reaction Al(EtCp)(CH3)2* → Al(EtCp)(CH3)* + CH3* on Al/Ru-terminated RuAl(110) / harmonic transition-state theory on optB88-vdW//rev-vdW-DF2 (remark: the same calculation in rev-vdW-DF2 missed its lab check on barriers; an adsorbate's ring lies on the surface, and has nearly left its metal) / log10 of the forward rate constant in s⁻¹ (200 °C) 13.0 / log10 of the forward rate constant in s⁻¹ (300 °C) 13.0 / log10 of the forward rate constant in s⁻¹ (400 °C) 13.0 / log10 of the backward rate constant in s⁻¹ (300 °C, per site at unit coverages) 11.4
the reaction RhCp(CO)2* → Rh(CO)2* + (Cp)* on Rh(211) precovered with 7.3 CO per nm², 1.78 nm² cell / harmonic transition-state theory on rev-vdW-DF2 (remark: this method missed its lab check on clean surfaces' barriers; the barrier may be too high, as the path starts above the reactants' lowest state; may be too fast, as any rise to the separated fragments isn't counted) / log10 of the forward rate constant in s⁻¹ (200 °C) 3.4 / log10 of the forward rate constant in s⁻¹ (300 °C) 4.9 / log10 of the forward rate constant in s⁻¹ (400 °C) 6.0 / log10 of the reaction probability per collision from the gas (300 °C, if the layer doesn't block it) 0.0
SiBrN(CH3)2* → N(CH3)2* + SiBr* on the Mo/Si-terminated tetragonal MoSi2(110) surface / harmonic transition-state theory on optB88-vdW//rev-vdW-DF2 (remark: the same calculation in rev-vdW-DF2 missed its lab check on barriers) / log10 of the forward rate constant in s⁻¹ (200 °C) 4.5 / log10 of the forward rate constant in s⁻¹ (300 °C) 6.0 / log10 of the forward rate constant in s⁻¹ (400 °C) 7.2 / log10 of the backward rate constant in s⁻¹ (300 °C, per site at unit coverages) 6.3
dissociation of adsorbed CH3OH into CH3O* and H* on Ru(10-15) bearing 1.2 2,4-dimethylpentadienyl per nm², 1.69 nm² cell, dmpd: 2,4-dimethylpentadienyl / harmonic transition-state theory on RPBE//rev-vdW-DF2 / log10 of the forward rate constant in s⁻¹ (200 °C) 8.2 / log10 of the forward rate constant in s⁻¹ (300 °C) 9.1 / log10 of the forward rate constant in s⁻¹ (400 °C) 9.7 / log10 of the backward rate constant in s⁻¹ (300 °C, per site at unit coverages) 2.4